Calculated properties

Crystal, Symmetry, Method, Result
C6H2O2N2Cl2, "P-1, No. 2", r²SCAN+rVV10, elastic constant (C11) 16.0 GPa; elastic constant (C12) 12.0 GPa; elastic constant (C13) 4.2 GPa; elastic constant (C22) 24.7 GPa; elastic constant (C23) 7.8 GPa; elastic constant (C33) 42.0 GPa
C4H6Cl4Cu4N4, "P21/c, No. 14", r²SCAN+rVV10, elastic constant (C11) 45.0 GPa; elastic constant (C12) 26.6 GPa; elastic constant (C13) 24.8 GPa; elastic constant (C22) 47.9 GPa; elastic constant (C23) 28.6 GPa; elastic constant (C33) 50.8 GPa
MoO2Cl2·H2O, Pmn21, r²SCAN+rVV10, elastic constant (C11) 31.9 GPa; elastic constant (C12) 16.3 GPa; elastic constant (C13) 12.4 GPa; elastic constant (C22) 85.2 GPa; elastic constant (C23) 15.9 GPa; elastic constant (C33) 37.2 GPa
Ca3Cu2Ge4, C2/m, DFT-r2SCAN, elastic constant (C46) -8.0 GPa
La-Ag-Al compound La8Ag2Al, "C2/m, No. 12", DFT-r2SCAN, elastic constant (C11) 56.3 GPa; elastic constant (C12) 20.6 GPa; elastic constant (C13) 32.6 GPa; elastic constant (C22) 52.3 GPa; elastic constant (C23) 29.0 GPa; elastic constant (C33) 48.7 GPa
LaGaBi2, P6/mmm, r²SCAN+rVV10, elastic constant (C11) 99.9 GPa; elastic constant (C12) 36.7 GPa; elastic constant (C13) 36.8 GPa; elastic constant (C33) 111 GPa; elastic constant (C44) 37.6 GPa
Ag-Al-Sn compound Ag8AlSn2, "P-1, No. 2", DFT-r2SCAN, elastic constant (C11) 130 GPa; elastic constant (C12) 72.2 GPa; elastic constant (C13) 73.6 GPa; elastic constant (C22) 121 GPa; elastic constant (C23) 75.6 GPa; elastic constant (C33) 119 GPa
Sc6Pd5Ge (scandium palladium germanide), "Immm, No. 71", DFT-r2SCAN, elastic constant (C44) 40.5 GPa; elastic constant (C55) 26.8 GPa; elastic constant (C66) 43.3 GPa
Ag-Al compound Ag2Al, "Cm, No. 8", DFT-r2SCAN, elastic constant (C11) 170 GPa; elastic constant (C12) 77.8 GPa; elastic constant (C13) 85.6 GPa; elastic constant (C22) 156 GPa; elastic constant (C23) 82.8 GPa; elastic constant (C33) 148 GPa
ordered Ga0.7Al0.3, "P-1, No. 2", DFT-r2SCAN, elastic constant (C11) 84.3 GPa; elastic constant (C12) 43.0 GPa; elastic constant (C13) 58.7 GPa; elastic constant (C22) 95.5 GPa; elastic constant (C23) 49.0 GPa; elastic constant (C33) 106 GPa
AgSb4Se7, P-3m1, r²SCAN+rVV10, elastic constant (C11) 83.9 GPa; elastic constant (C12) 33.9 GPa; elastic constant (C13) 23.4 GPa; elastic constant (C33) 42.7 GPa; elastic constant (C44) 14.0 GPa; elastic constant (C14) 4.4 GPa
CaY2ScSe4 (calcium yttrium scandium selenide), "P2/m, No. 10", DFT-r2SCAN, elastic constant (C11) 131 GPa; elastic constant (C12) 38.4 GPa; elastic constant (C13) 56.1 GPa; elastic constant (C22) 128 GPa; elastic constant (C23) 58.4 GPa; elastic constant (C33) 110 GPa
Ag2P7, C2/m, DFT-r2SCAN, elastic constant (C44) 28.9 GPa; elastic constant (C55) 38.0 GPa; elastic constant (C66) 35.5 GPa; elastic constant (C15) 15.4 GPa; elastic constant (C25) -5.6 GPa; elastic constant (C35) 16.2 GPa
SrV4O10 (strontium vanadium oxide), "Cm, No. 8", r²SCAN+U, elastic constant (C44) 51.9 GPa; elastic constant (C55) 35.4 GPa; elastic constant (C66) 56.4 GPa; elastic constant (C15) 0.5 GPa; elastic constant (C25) -3.4 GPa; elastic constant (C35) 6.9 GPa
Pr3NbO7 (praseodymium niobium oxide), "Cmcm, No. 63", DFT-r2SCAN, elastic constant (C44) 66.5 GPa; elastic constant (C55) 101 GPa; elastic constant (C66) 72.6 GPa
CaNiPd3O8 (calcium nickel palladium oxide), "R-3m, No. 166", r²SCAN+U, elastic constant (C11) 229 GPa; elastic constant (C12) 75.2 GPa; elastic constant (C13) 40.0 GPa; elastic constant (C33) 93.3 GPa; elastic constant (C44) 27.5 GPa; elastic constant (C14) -4.3 GPa
C10H8Br2Fe, P21, r²SCAN+rVV10, elastic constant (C46) -3.9 GPa
BiTh2N2 (bismuth thorium nitride), "I4/mmm, No. 139", DFT-r2SCAN, elastic constant (C11) 154 GPa; elastic constant (C12) 66.1 GPa; elastic constant (C13) 38.9 GPa; elastic constant (C33) 97.3 GPa; elastic constant (C44) 21.5 GPa; elastic constant (C66) 80.2 GPa
C6H6As2Cl4N2, "P-1, No. 2", r²SCAN+rVV10, elastic constant (C11) 13.0 GPa; elastic constant (C12) 5.9 GPa; elastic constant (C13) 7.7 GPa; elastic constant (C22) 26.5 GPa; elastic constant (C23) 7.9 GPa; elastic constant (C33) 20.1 GPa
Zr-Fe-In compound ZrFe4In, "F-43m, No. 216", DFT-r2SCAN, elastic constant (C11) 170 GPa; elastic constant (C12) 103 GPa; elastic constant (C44) 82.1 GPa
HgC4N2H4Cl2, "C2/m, No. 12", r²SCAN+rVV10, elastic constant (C11) 35.6 GPa; elastic constant (C12) 8.3 GPa; elastic constant (C13) 18.4 GPa; elastic constant (C22) 56.3 GPa; elastic constant (C23) 10.1 GPa; elastic constant (C33) 33.8 GPa
PdF2-type magnesium fluoride, -, DFT-r2SCAN, elastic constant (C11) 203 GPa; elastic constant (C12) 72.3 GPa; elastic constant (C44) 61.9 GPa
NbIr, P21/m, DFT-r2SCAN, elastic constant (C11) 458 GPa; elastic constant (C12) 153 GPa; elastic constant (C13) 140 GPa; elastic constant (C22) 430 GPa; elastic constant (C23) 211 GPa; elastic constant (C33) 468 GPa
Ti8Si (titanium silicide), "I4/mmm, No. 139", DFT-r2SCAN, elastic constant (C11) 196 GPa; elastic constant (C12) 71.6 GPa; elastic constant (C13) 98.8 GPa; elastic constant (C33) 163 GPa; elastic constant (C44) 70.0 GPa; elastic constant (C66) 31.5 GPa